crystal, symmetry, method, remark, bulk modulus divided by modulus of rigidity, longitudinal sound velocity [km s⁻¹], transverse speed of sound [km s⁻¹], mean acoustic wave velocity [km s⁻¹], characteristic Debye temperature Θ [K], minimum phonon thermal conductivity [W m-1 K-1]
Chevrel phase LuMo6S8, -, r2SCAN, "metallic, and in good metals electrons carry most of the heat", 2.18, 5.04, 2.69, 3.01, 342, 0.85
Pr3CBr5, "P-1, triclinic", r²SCAN+rVV10, -, 1.79, 2.87, 1.62, 1.80, 171, 0.35
Sc-Ni-Ga compound Sc2NiGa3, "Cm, monoclinic", r2SCAN, "metallic, and in good metals electrons carry most of the heat", 1.72, 5.52, 3.16, 3.51, 409, 1.0
Rb2(OH)Br, P21/m, r²SCAN+rVV10, -, 2.26, 2.90, 1.53, 1.71, 173, 0.38
Y4TiO4Se4, C2/m, r2SCAN, -, 1.86, 5.15, 2.88, 3.21, 357, 0.85
RbSO4F, "P-1, triclinic", r2SCAN, -, 1.79, 3.25, 1.84, 2.05, 245, 0.62
La-Mg compound La3Mg2, "I4/mmm, tetragonal", r2SCAN, "metallic, and in good metals electrons carry most of the heat", 1.48, 3.51, 2.09, 2.32, 215, 0.42
NaGaSiO4, "P6_3, hexagonal", r2SCAN, -, 1.54, 5.45, 3.22, 3.57, 452, 1.2
barium gadolinium molybdenum oxide Ba2GdMoO6, "C2/m, monoclinic", r²SCAN+U, -, 2.16, 5.75, 3.08, 3.44, 414, 1.1
guanidinium tribromocadmate, "C2/c, monoclinic", r²SCAN+rVV10, -, 2.91, 2.65, 1.29, 1.45, 175, 0.48
rubidium zinc titanium sulfide Rb2ZnTiS4, "Fddd, orthorhombic", r²SCAN+rVV10, -, 2.06, 3.38, 1.84, 2.05, 202, 0.43
Zr-Ni-Pt-Zn compound Zr3NiPt2Zn3, "P-62m, hexagonal", r2SCAN, "metallic, and in good metals electrons carry most of the heat", 3.41, 4.60, 2.11, 2.38, 277, 0.75